First-principles data

The 96 O atoms in amorphous InGaZnO4 (cooled at 270 K/ps) (defect-free, quenched sample 4) was studied in HSE06 on r2SCAN geometries (remark: such values missed their lab check; a learned potential made the glass), where its mean absolute ¹⁷O quadrupolar coupling constant C_Q over all sites equals 3.64 MHz, its mean abs(C_Q) of ¹⁷O (40 sites, O–metal CN = 3) equals 5.02 MHz and its mean abs(C_Q) of ¹⁷O (55 sites, O–metal CN = 4) equals 2.65 MHz.
the gas-phase silylation SiCl4 + SiHCl3 → Si2Cl6 + HCl was studied in ωB97X-D3(BJ), where its Si-Si distance (new bond in the first product) equals 2.31 Å, its Si-Si Mayer bond order (new bond in the first product) equals 0.90, its reaction-centre Si charge in the first product by Hirshfeld partitioning equals 0.24 e, its distance between the newly bonded H and Cl atoms in the second product equals 1.28 Å and its MBO(H–Cl) for the new bond in the second product equals 0.99.
Within ωB97M-V//PBE0-D3(BJ), the gas-phase reaction In(vinyl)3 → InH(vinyl)2 + C2H2 (remark: not checked against measurements) is found to have an enthalpy change of the reaction at 298 K of 154.8 kJ mol⁻¹, a reaction free energy at 298 K and 1 bar of 112 kJ mol⁻¹, a reaction free energy at 500 K and 1 bar of 81 kJ mol⁻¹ and a reaction free energy at 700 K and 1 bar of 49 kJ mol⁻¹.
decomposition of adsorbed SiFCH3 to adsorbed CH3 and adsorbed SiF on the W(110) surface was studied in harmonic transition-state theory on r2SCAN+rVV10//rev-vdW-DF2 (remark: the same calculation in rev-vdW-DF2 missed its lab check on barriers), where its log₁₀ of the forward rate constant k_f (s⁻¹) at 200 °C equals 9.3, its log₁₀ of the forward rate constant k_f (s⁻¹) at 300 °C equals 9.9, its log₁₀ of the forward rate constant k_f (s⁻¹) at 400 °C equals 10.3 and its log10(k_rev/s⁻¹) at 300 °C, per site at unit coverages equals 1.5.
As on the O site (AsO) in monoclinic HfO2 in P21/c (charge +2, spin 1/2, on the O site with 3 Hf at a mean 2.08 Å, about C1 symmetry, nucleus: O with 3 Hf at 2.03 to 2.14 Å, 2.67 Å from the atom with the most spin) was studied in DFT-HSE06 (remark: this charge is never the stable one), where its isotropic part of the ¹⁷O hyperfine tensor equals -15.0 MHz, its anisotropic part b of the ¹⁷O hyperfine interaction (A∥ = a_iso + 2b) equals -6.41 MHz, its quadrupolar coupling constant χ of oxygen-17 equals -0.87 MHz, its nuclear quadrupole coupling asymmetry η equals 0.58, its integrated spin magnetization in the atom's Voronoi volume equals 0.041 electrons and its s-projected spin magnetization within the atom's PAW sphere equals 0.002 electrons.
Within B2GP-PLYP-D3(BJ)//ωB97X-D3(BJ), the gas-phase dissociative ionization e⁻ + GaMe(nPr) → GaMe + nPr⁺ (rearranged) + 2 e⁻ (remark: not checked against measurements) is found to have a 0 K thermochemical limit for the reaction of 8.42 eV.
Within DFT (LDA), wurtzite Al0.67Sc0.33N with Y on 8.33% of the cation sites (stress-free, one quasi-random Al28Sc16Y4N48 cell, lowest unconstrained path found for polarization reversal in 48 formula units) (remark: not checked against measurements) is found to have a ferroelectric switching barrier of 52.9 meV per formula unit.
the gas-phase dissociative electron attachment e⁻ + Te(NMe2)(OH) → Te(OH)⁻ + NMe2 was studied in CCSD(T)//ωB97X-D3(BJ) (remark: not checked against measurements), where its 0 K thermochemical limit for the reaction equals 0.23 eV.
Within ωB97M-V//ωB97X-D3(BJ), the gas-phase dissociation SnCl3(OtBu)⁺ → SnCl2(OtBu)⁺ + Cl (remark: not checked against measurements; the ion is at best metastable) is found to have a 0 K dissociation energy of 2.14 eV.
Within HSE06 on r2SCAN geometries, an O atom (bonded to 3 In and 1 Ga at 1.93 to 2.29 Å) in amorphous In-Ga-O with In:Ga = 3:1 (quenched structure 4, no defects) (remark: such values missed their lab check; a learned potential made the glass) is found to have a ¹⁷O quadrupolar coupling constant C_Q of 2.85 MHz.
the gas-phase reaction Ru(tmm)(CO)2 + C6H5OH → RuH(OC6H5)(tmm)(CO)2 (second reactant: a molecular model of a phenolic hydroxyl; surface modeled: an oxidised carbon mask, or a resist; tmm: trimethylenemethane) was studied in PW6B95-D3(BJ)//ωB97X-D3(BJ) (remark: not checked against measurements), where its enthalpy of activation at 298 K (triplet pathway, from separated reactants) equals 235.6 kJ mol⁻¹.
the gas-phase ion-pair formation e⁻ + MgCl(NHtBu) → MgCl⁻ + NHtBu⁺ (rearranged) + e⁻ was studied in r2SCAN-D4//ωB97X-D3(BJ) (remark: not checked against measurements), where its 0 K thermochemical limit for the reaction equals 6.70 eV.
Within ωB97M-V/SMD//B3LYP-D4, the aqueous cleavage of the Mo-O bond of MoO2(OH)-OMoO2OH (a cluster model of MoO3) by HF (3 further explicit waters, etchant at 1 mol/L, a path on which the metal first binds the new group) (remark: this method missed its lab check; the change with temperature is unreliable; the metal has fewer neighbors than in many solids, so may react far more easily than its film; the metal may hold too few waters; ωB97M-V's barriers on metals are below measured ones; forms with a further bridge, which can be much lower, were left out) is found to have an overall free-energy barrier ΔG‡ (80 °C, largest climb from the reactants or any earlier minimum) of 68.3 kJ mol⁻¹ and a log₁₀(k_TST/s⁻¹) per bond (80 °C, [etchant] = 1 M) of 2.8.
Within DFT-PBEsol, WSi2 in I4/mmm (C11b phase, (100) equibiaxial tensile strain, relaxed along the plane normal) (remark: not checked against measurements; in r2SCAN an instability sets in before the peak) is found to have a first-peak true stress of the perfect crystal in biaxial tension of 31.1 GPa and a biaxial engineering strain at peak stress of 11.2 %.
I substituting for one Si atom at a depth of 5.4 Å in Sc-terminated ScSi(010) (axes c < a < b) was studied in r2SCAN+rVV10 on rescaled rev-vdW-DF2 geometries (remark: the same calculation in rev-vdW-DF2 missed its lab check on pure metals), where its substitution energy of I for Si (I referenced to gas-phase HI minus ½ H2, Si to solid Si) equals 2.21 eV.
An O vacancy adjacent to F on the O site (VO–FO) in zircon-type HfSiO4 (energetically preferred configuration in each charge state) was studied in DFT-r2SCAN (remark: its two charges lie on unlike sites or axes; not checked against measurements), where its trap level E_t − E_v (−/+) equals 4.76 eV, its pressure coefficient of the (+1/-1) charge transition level with respect to the valence band edge equals 8 meV/GPa and its pressure dependence of the (+1/-1) level depth below E_C, d(E_C − E_T)/dP equals 17 meV/GPa.
gaseous ReBr2⁺ (quintet, cation of: rhenium dibromide) was studied in ωB97X-D3(BJ), where its net atomic charge of rhenium in the Hirshfeld scheme equals 0.72 e, its Hirshfeld charge q(Br) per atom equals 0.14 e, its Hirshfeld spin population on the Re atom equals 3.54 and its Hirshfeld ρ_s per Br atom equals 0.23.
Within a collision-limit estimate on r2SCAN-D4//PBE0-D3(BJ), the gas-phase reaction SnCl4(SMe2) → SnCl4 + Me2S (remark: not checked against measurements) is found to have a log10 of the upper-bound first-order rate constant (s⁻¹) in the high-pressure limit at 200 °C of 11.9 and a log10 of the upper-bound first-order rate constant (s⁻¹) in the high-pressure limit at 300 °C of 12.9.
Within DFT-r2SCAN, an O atom (bonded to 2 In and 2 Zn; to 1 In and 2 Zn without the defect; 3.30 Å from the defect) at an O vacancy holding two H (charge +2; as one H on metal and a hydroxyl; the missing O was bonded to 2 In and 2 Zn; nearest metals In at 2.0 Å, Zn at 2.1 Å, In at 2.7 Å, Zn at 3.3 Å and Zn at 3.4 Å) in amorphous In-Zn-O with In:Zn = 2:1 (remark: such values missed their lab check; a learned potential made the glass) is found to have a ¹⁷O quadrupolar coupling constant C_Q of 3.17 MHz and an asymmetry parameter of the nuclear quadrupole interaction of 0.89.
Within r2SCAN+rVV10, an orthorhombic (Pca2_1) Hf0.5Zr0.5O2(001) ferroelectric capacitor with O-terminated RuO2(100) electrodes at zero bias (8 cation planes thick, ordered alloy, rutile RuO2 strained to fit the film, abrupt single-domain model, polarization counted from cubic fluorite, planes counted from the interface that the polarization points away from) (remark: not checked against measurements; the film became distorted at an interface) is found to have a polar cation–anion offset (out of plane, cation plane no. 2) of 0.11 Å, a polar cation–anion offset (out of plane, cation plane no. 3) of 0.19 Å, a polar cation–anion offset (out of plane, cation plane no. 4) of 0.19 Å, a polar cation–anion offset (out of plane, cation plane no. 5) of 0.20 Å, a polar cation–anion offset (out of plane, cation plane no. 6) of 0.19 Å and a polar cation–anion offset (out of plane, cation plane no. 7) of 0.18 Å.
Within r2SCAN+rVV10 + harmonic transition-state theory on rescaled r2SCAN geometries and vibrations, O_i migration in Au in Fm-3m (exposed to O2 at 1 bar, extrapolated from infinite dilution, ignoring compound formation) (remark: the same calculation in r2SCAN missed its lab check on diffusivities) is found to have a base-10 logarithm of the permeability in atoms per meter per second at 100 °C of -4.8, a base-10 logarithm of the permeability in atoms per meter per second at 400 °C of 5.5 and a base-10 logarithm of the permeability in atoms per meter per second at 800 °C of 10.3.
Within harmonic transition-state theory on RPBE//rev-vdW-DF2, the reaction Cu(hfac)(vtms)* + O* → Cu(CF3C(O)CC(CF3)O)(vtms)* + OH* on Cu(111) (hfac: hexafluoroacetylacetonate, vtms: vinyltrimethylsilane, SiC5H12) is found to have a base-10 logarithm of the per-site forward rate constant in s⁻¹ at 200 °C and unit coverages of -5.9, a base-10 logarithm of the per-site forward rate constant in s⁻¹ at 300 °C and unit coverages of -2.7, a base-10 logarithm of the per-site forward rate constant in s⁻¹ at 400 °C and unit coverages of -0.4 and a log10(k_rev/s⁻¹) at 300 °C, per site at unit coverages of -0.6.
Within DFT-HSE06, Zr on La's site in hexagonal La2O3 in P-3m1 (in its lowest form at each charge) (remark: not checked against measurements) is found to have a P_min (q = +1, E_F at VBM), lowest principal value of the elastic dipole tensor P_ij (P > 0 for expansion) of -9.9 eV, an elastic dipole P_mid (intermediate eigenvalue, positive for outward expansion of the crystal), charge +1, E_F = VBM of -8.1 eV and a largest elastic dipole eigenvalue at charge +1, Fermi energy at the valence-band maximum (positive if the lattice expands) of -3.8 eV.
The initial uptake of MoCl5 after the inhibitor aniline (100 Pa; a layer with a one-molecule gap in each cell wherever it stays) on bare Mo(110) versus dried amorphous SiO2, with strained, exposed Si and 1.4 free OH per nm² (precursor pressure of 10 Pa) was studied in transition-state theory on r2SCAN+rVV10 (no better than guessing on published processes) (remark: this method missed its lab check on sticking probabilities; first steps on ideal surfaces, not a film's selectivity; one patch of a glass that a learned potential made; the slab has a lower form; this approach missed its lab check on selectivity; uptake on Mo(110) may be too high; uptake on dried SiO2 is rough), where its log10 of the uptake rate on Mo(110) over that on dried SiO2 (250 °C) equals 0.0, its log10 of the uptake rate on Mo(110) over that on dried SiO2 (400 °C) equals 0.0 and its log10 of the uptake rate on Mo(110) over that on dried SiO2 (550 °C) equals 0.0.
Ga-substituted Al0.83Sc0.17N in the layered hexagonal phase, kept flat, with Ga at 33.3% cation-site occupancy (relaxed lattice parameters and positions (zero stress), one Al24Ga16Sc8N48 SQS, no configurational averaging) was studied in DFT (LDA), where its a equals 3.349 Å and its c-axis lattice parameter equals 4.317 Å.
Within r2SCAN+rVV10 + harmonic transition-state theory on rescaled rev-vdW-DF2 geometries and vibrations, boron diffusion from below toward the Ru(0001) surface (B areal density 1.7 nm⁻², from the energetically preferred site 2.15–4.3 Å below the surface to that in the top 2.15 Å) (remark: not checked against measurements) is found to have a rate constant at 200 °C expressed as log₁₀(k/s⁻¹) of -9.6, a rate constant at 300 °C expressed as log₁₀(k/s⁻¹) of -5.6 and a rate constant at 400 °C expressed as log₁₀(k/s⁻¹) of -2.8.
Within r2SCAN-D4//ωB97X-D3(BJ), the gas-phase dissociative electron attachment e⁻ + SiH2(NMe2)2 → SiH(NMe2)2 + H⁻ (remark: not checked against measurements) is found to have a 0 K thermochemical limit for the reaction of 3.01 eV.
A surface O atom (bonded to 3 Zn, and to Mo of the adsorbate; 0.1 Å above the adsorbate-free surface's top heavy atom; O-Zn 2.08 to 2.12 Å, O-adsorbate Mo 1.96 Å) beside the adsorbed product of the step MoO2Cl2 → MoO2Cl* + Cl* on bare (10-10) facet of hexagonal wurtzite ZnO (areal coverage of 0.75 per square nanometer) was studied in r2SCAN on r2SCAN+rVV10 geometries (remark: the product may have lower forms), where its Bader effective charge of oxygen in the ground state equals -1.20 e and its net Bader charge of the core-ionized oxygen atom, core-hole charge included equals -0.78 e.
Within DFT-HSE06, the Ti interstitial (Ti_i) in wurtzite GaN (charge +2, spin 1, about C3v symmetry, nucleus: Ti with 6 N at 2.12 to 2.34 Å and 6 Ga at 2.34 to 2.65 Å, part of the defect and with the most spin) (remark: transition-metal guests' couplings missed their lab check; the orbital term is left out, and may be large) is found to have a ⁴⁷Ti anisotropic hyperfine coupling b (A∥ = a + 2b) of 3.99 MHz.
Within transition-state theory on ωB97M-V//r2SCAN+rVV10, the reaction O-[C3H9Si]* + MoO2Cl2 → O-MoO2Cl* + [C3H9Si]Cl at a full inhibitor layer of chlorotrimethylsilane (bound by SiMe3Cl + H* → SiC3H9* + HCl; 2.7 per nm²), less one molecule per cell, on amorphous Al2O3 with 7.2 OH per 100 Å² of surface (supercell area 1.11 nm², p_gas = 10 Pa) (remark: not checked against measurements; one patch of a glass that a learned potential made; the slab has a lower form; with estimated vibrations) is found to have a log10(r_net / s⁻¹) per site at 250 °C, competing reactions neglected of -4.6, a log10(r_net / s⁻¹) per site at 400 °C, competing reactions neglected of -4.0 and a log10(r_net / s⁻¹) per site at 550 °C, competing reactions neglected of -3.6.
Within HSE06 (partly with r2SCAN force constants) + T-matrix and Boltzmann transport, a vacant In lattice site in zinc-blende InAs (charge state -3, free-carrier scattering neglected) (remark: the same calculation in r2SCAN missed its lab check on dopants that give free carriers; the defect's scattering is probably a little low; from a small supercell, whose images affect the defect strongly; a lower structure may have been missed; this charge state may not be the stable one) is found to have a lattice thermal conductivity at 300 K for a defect concentration of 1 × 10¹⁷ cm⁻³ of 27.1 W/m-K, a lattice thermal conductivity κ_L (300 K, 1e18 defects/cm³) of 26.0 W/m-K, a κ_lat(300 K) at a defect concentration of 1×10¹⁹ cm⁻³ of 19.9 W/m-K, a phononic thermal conductivity at 300 K with 1 × 10²⁰ defects per cubic centimeter of 9.38 W/m-K and a phonon thermal conductivity at 300 K and a defect density of 1 × 10²¹ cm⁻³ of 3.59 W/m-K.
Within HSE06 on r2SCAN+rVV10 geometries, monolayer SnSe2 on monolayer GaSe in antiparallel AbbA BaC stacking (stacking sequence read from the bottom up, capital letters denote anions, lattice-matched by strain) (remark: not checked against measurements) is found to have a valence band maximum with respect to the top-side vacuum level, at 0.21 of the Γ→K distance of -6.199 eV, a projected weight of the highest-energy valence band state on layer 1 from the bottom of 86 %, a projected weight of the highest-energy valence band state on layer 2 from the bottom of 14 %, a CBM at M vs. vacuum (top surface) of -5.047 eV, a layer-projected weight of the conduction band minimum (CBM) on layer 1 from the bottom of 2 % and a layer-projected weight of the conduction band minimum (CBM) on layer 2 from the bottom of 98 %.